Q: What does r2SCAN meta-GGA give for RbWOBr₄ (space group C2/m, No. 12)?
A: The net magnetization is 0.00 μB per atom.

Task: estimate the r²SCAN+U result for NiSc₇Cr₈Te₈O₄₈ (space group P1̄, No. 2).
Answer: modulus of elasticity in shear 91 GPa and Young's modulus of elasticity 232 GPa

Task: estimate the rev-vdW-DF2 result for TaSb₇F₄₀ (space group P1̄, No. 2).
Answer: net magnetization 0.00 μB per atom

Q: What does r2SCAN meta-GGA give for Sr₈Al₁₁MoO₂₄Se₂ (space group P1, No. 1)?
A: The modulus of elasticity in shear is 29 GPa and the Young's modulus of elasticity is 77 GPa.

Q: What does DD-r²SCANH with spin-orbit coupling give for Pb₇CdTi₈O₂₄ (space group Pm3̄m, No. 221)?
A: The theoretical energy gap is 2.79 eV.

Task: estimate the r2SCAN meta-GGA result for Ag7Ga (space group P4/mmm).
Answer: volume per atom 17.1 Å^3/atom

Q: What does r2SCAN meta-GGA give for RbCdAuS₂ (space group Pcca, No. 54)?
A: The volumetric mass density is 5.50 g cm⁻³, the E_compound − E_competing phases is 1 meV atom⁻¹ and the cohesive energy is 3.07 eV/atom.

Task: estimate the r²SCAN+rVV10 result for Rb2Pt(CN)4 (space group Imma).
Answer: theoretical energy gap 2.35 eV

Q: What does r²SCAN+rVV10 give for La2O2(SO4) (space group C2/c)?
A: The modulus of elasticity in shear is 44 GPa and the Young's modulus of elasticity is 117 GPa.

Q: What does r²SCAN+rVV10 give for the (112) facet of Cs₂AsCl₅ (space group I4mm, No. 107)?
A: The specific surface energy is 0.18 J/m^2.

Q: What does r2SCAN meta-GGA give for the (001) facet of CePd₂Sn₂ (space group P2₁/m, No. 11)?
A: The specific surface energy is 1.23 J/m^2.

Task: estimate the HSEsol result for Cu₂MgGeTe₄ (space group I4̄2m, No. 121).
Answer: volume per atom 27.7 Å^3/atom

Q: What does r2SCAN meta-GGA give for Na₇Sr₈Mn₈TlH₄₈ (space group Imm2, No. 44)?
A: The volumetric mass density is 3.17 g cm⁻³, the E_compound − E_competing phases is 11 meV atom⁻¹ and the cohesive energy is 2.58 eV/atom.

Task: estimate the RPBE result for the (201) facet of YGa₆ (space group P4/nbm, No. 125).
Answer: RPBE ΔE_ads(*H) 0.01 eV, RPBE adsorption energy of OH -0.77 eV and relative adsorption energy Ead(H) − Ead(OH) at the RPBE level 0.78 eV

Q: What does r²SCAN+rVV10 give for Zr₂RuGa₃ (space group P6₃/mmc, No. 194)?
A: The modulus of elasticity in shear is 91 GPa and the Young's modulus of elasticity is 229 GPa.

Task: estimate the G₀W₀@r²SCAN (with r²SCAN's spin-orbit coupling added) result for CdSnSbP (space group Cc, No. 9).
Answer: theoretical G0W0+SOC direct band gap 0.43 eV and theoretical offset of the smallest direct gap above the band gap in G0W0 with SOC 0.00 eV